First-principles data

CdMnCl4, ultrathin sheet, isotropic in-plane strain of +2.4% / PBEsol / ionization potential 6.29 eV
HfZrO4 (Cmmm) / PBEsol / volume 12.6 Å³/atom